oxygen vacancy with incorporated hydrogen near the interface between amorphous SiO2 and the amorphous InGaZnO4 beneath it, depth in a-SiO2 = 5.6 Å, relative to interface 1
functional: TASK
remark: one site in one model; shallow levels aren't counted; the passivant doesn't stay bonded at the defect; its depth differs with its charge
stable charge with the Fermi level at the VBM of amorphous InGaZnO4: 3 e
stable charge with the Fermi level at the CBM of amorphous InGaZnO4: 1 e

an O vacancy with added 2 H near the interface of amorphous HfO2 on amorphous InGaZnO4, 0.8 Å into the amorphous InGaZnO4 from interface 1
functional: HISS
remark: one site in one model; shallow levels aren't counted; the passivant doesn't stay bonded at the defect; includes a wider rearrangement of the stack
stable charge with the Fermi level at the VBM of amorphous InGaZnO4: 4 e
stable charge with the Fermi level at the CBM of amorphous InGaZnO4: 2 e